First-principles data

HSE predicts that Cu4AlGa2BS8 (C2) has a shortest B–neighbor distance in the first coordination shell of 1.961 angstrom and a longest B bond length in the first coordination shell of 1.965 angstrom.